First-principles data

W on Ga's site with added H near the interface of amorphous SiO2 on amorphous InGaZnO4 (model 2), 6.8 Å into the amorphous InGaZnO4 from interface 1 by r2SCAN meta-GGA (remark: one site in one model; shallow levels aren't counted; includes a wider rearrangement of the stack) → stable charge across the gap of amorphous InGaZnO4 4 e